First-principles data

Task: estimate the RPBE//r2SCAN+rVV10 result for the reaction Si(SiH3)4(g) → Si(SiH3)3* + SiH3* (dissociative adsorption) at two neighbouring rebonded atoms at a step's foot (bare Si and bare Si) on 2×1-reconstructed Si(001) with rebonded SB steps, otherwise H-terminated (4.73 nm² cell) (remark: r2SCAN+rVV10 missed its lab check on barriers; a barrierless path may exist).
Answer: energy barrier measured from the adsorbed state 0.66 eV, ΔE_TS with reactants at infinite separation as reference 1.08 eV, reverse reaction barrier 2.57 eV and overall kinetic barrier (largest cumulative energy climb between any state and a later one) 1.08 eV

Task: estimate the PBE0-D3(BJ) on r2SCAN+rVV10 geometries result for the reaction Si-O + H2O → Si-OH + H-O of one molecule with one Si-O bond in glassy La2Si2O7 (at one 1.64 Å bond picked as typical, with the attacked Si bonded to 4 O, and the leaving O to 1 Si and 2 La at angles of 95° and 118° to the bond) (remark: barely checked against measurements; a learned potential made the glass; other bonds change too; probably about 0.2 eV too low, to judge by coupled cluster on molecules; the search is unsure in glasses with a metal; the highest of 3 saddles; includes the molecule's move from another atom, where it may react more easily; a higher saddle may lie on the way).
Answer: E_a (from the molecule's lowest state next to the bond) 1.60 eV

Q: What does optB88-vdW//r2SCAN+rVV10 give for the reaction HfCp2Me2 → C12H15Hf* + H* (by C-H scission; HfCp2Me2 = bis(cyclopentadienyl)dimethylhafnium) on bare C54-TiSi2(001) (1.57 nm² cell) (remark: r2SCAN+rVV10 missed its lab check on barriers; a lower, reacted state exists; the slab has a lower form)?
A: The reaction barrier from the adsorbed state is 0.65 eV.

Task: estimate the RPBE//r2SCAN+rVV10 result for the reaction O-H* + Hf(NEtMe)4 → O-Hf(NEtMe)3* + HNEtMe (first ligand exchange) on α-cristobalite SiO2(101) with 4.9 single silanols per nm² (1.63 nm² cell) (remark: r2SCAN+rVV10 missed its lab check on barriers; a barrierless path may exist; a lower path may exist).
Answer: energy barrier measured from the adsorbed state 0.13 eV and ΔE_TS with reactants at infinite separation as reference 0.64 eV

Q: What does r2SCAN+rVV10 give for the reaction O-H* + Zr(NMe2)4 → O-Zr(NMe2)3* + HNMe2 (Zr(NMe2)4 = tetrakis(dimethylamido)zirconium) on a-Al2O3 with a surface OH coverage of 7.2 per nm² (1.11 nm² cell) (remark: this method missed its lab check on barriers; crowded by its periodic images; includes a surface proton's move; one patch of a glass that a learned potential made; the slab has a lower form)?
A: The reaction barrier from the adsorbed state is 0.18 eV.

Task: estimate the r2SCAN+rVV10 result for the reaction C2H5O* → C2H4 + OH* at a full inhibitor layer of ethanol (bound by EtOH → C2H5O* + ½ H2; 6.7 per nm²) on clean W(110) surface (1.48 nm² cell) (remark: this method missed its lab check on layers' densities and losses).
Answer: reaction barrier 1.06 eV, largest barrier from any local minimum along the path 1.75 eV, ΔE_rxn to the adsorbed products 0.17 eV, ΔE_rxn to the separated products 0.83 eV and energy cost of desorbing the volatile by-product 0.66 eV

Task: estimate the r2SCAN on r2SCAN+rVV10 geometries result for the reaction Al-O + H2O → Al-OH + H-O of one molecule with one Al-O bond in amorphous Al3O3N (at one 1.74 Å bond picked for a low transition state, with the attacked Al bonded to 3 O and 1 N, and the leaving O to 3 Al at angles of 117° and 126° to the bond) (remark: barely checked against measurements; a learned potential made the glass; other bonds change too; probably about 0.2 eV too low, to judge by coupled cluster on molecules; the search is unsure in glasses with a metal; includes the molecule's move from another atom, where it may react more easily; the attacked bond doesn't fully break).
Answer: E_a (from the molecule's lowest state next to the bond) 0.72 eV

Q: What does rev-vdW-DF2//r2SCAN+rVV10 give for the reaction C4H12NOSi* + H* → C4H13NOSi at a full inhibitor layer of bis(dimethylamino)dimethylsilane (bound by SiMe2(NMe2)2 + H* → SiC4H12N* + C2H7N; 1.4 per nm²) on Cu2O(100) with 5.6 bridging OH per 100 Å² (model for the native oxide on copper) (1.43 nm² cell) (remark: r2SCAN+rVV10 missed its lab check on layers' densities and losses; a higher saddle may lie on the way; the saddle may be that of another motion)?
A: The reaction barrier is 1.99 eV.